## a bilayer of MoSSe (S-Mo-Se from the bottom) on MoSSe (Se-Mo-S from the bottom) midway between AbA BcB and AbA CaC stacking, under a vertical pressure of 1 GPa, sites lettered from the bottom, anions in capitals
HSE06-D3(BJ) on r²SCAN+rVV10 geometries results
remark: not checked against measurements; sensitive to the layer spacing, which this method didn't relax
energy (enthalpy) relative to AbA BcB stacking: 31.80 meV per unit cell